Simulation summary

| compound | space group | case | theory | remark | result |
|---|---|---|---|---|---|
| electron-impact dissociative attachment of SiF<sub>2</sub>Br gas forming SiF<sub>2</sub> and Br⁻ | - | - | PBE0-D3(BJ)//ωB97X-D3(BJ) | not checked against measurements | thermochemical threshold energy at 0 K -1.14 eV |
| NbN | Fm-3m | in tension along [110], other stresses relaxed | RPBE | not checked against measurements; in r2SCAN the structure is unstable, or nearly so, even before it's strained; earlier instabilities weren't tested | engineering tensile strain at the peak stress 6.9 % |
| gas-phase reaction H2O + SiH(NH2)3 → H2 + Si(OH)(NH2)3 | - | second reactant: a molecular model of a hydride on nitride; surface modeled: silicon nitride | transition-state theory with Eckart tunneling on CCSD(T)//ωB97X-D3(BJ) | not checked against measurements | log10 of the rate constant in cm³ molecule⁻¹ s⁻¹ (100 °C, high-pressure limit) -32.1; log10 of the rate constant in cm³ molecule⁻¹ s⁻¹ (200 °C, high-pressure limit) -28.3; log10 of the rate constant in cm³ molecule⁻¹ s⁻¹ (300 °C, high-pressure limit) -25.8; log10 of the rate constant in cm³ molecule⁻¹ s⁻¹ (400 °C, high-pressure limit) -24.0 |
| silanol-terminated SiO<sub>2</sub> (α-cristobalite, (101) face) with 4.9 single ≡Si–OH sites per nm² | - | Si atom (in C4H12N2Si; bonded to 2 N, and to O of the surface) of the adsorbed product of the step O-SiH(NMe2)2* + H → O-Si(NMe2)2* + H2 (earlier: SiH(NMe2)3 binds at O-H and loses NMe2 as HNMe2), surface coverage 0.61 nm⁻² | HSE06 ΔSCF on r²SCAN+rVV10 geometries | not checked against measurements; the product may have lower forms | core-level Si 2p3/2 binding-energy shift (relative to Si bonded to H and 3 N in gaseous SiH(NMe2)3) 0.83 eV |